Computed values

tetragonal calcium silicon nitride (CaSiN2) in I-42d, tetragonal, (301)-oriented surface / r2SCAN / specific surface energy: 1.91 J/m^2
La3Zn3As3N2 in Pmmn, (101) surface / r2SCAN+rVV10 (remark: may be polar) / specific surface energy: 0.92 J/m^2
MgB3O3(OH)5·5H2O in P-1 / r2SCAN+rVV10 / compression modulus: 45 GPa
HgBe7Te8 in P1 / r2SCAN / shear modulus: 36 GPa / Young's modulus: 90 GPa
monoclinic Sr2La2Mg2TaSbO12 in P21, monoclinic / HSE06 / V/N: 12.7 Å³ per atom
orthorhombic GaP2O2N3 in Pbam, orthorhombic / r2SCAN / V/N: 10.1 Å³ per atom
Pt19Ag6Au5B4 in Pm, (001) surface / PET-MAD / adsorption energy of intact CO2 from a machine-learned potential, with geometries optimized by the same potential: -0.27 eV
rhombohedral RbBiTe2 in R-3m, rhombohedral / r2SCAN / shear modulus: 16 GPa / Young's modulus: 40 GPa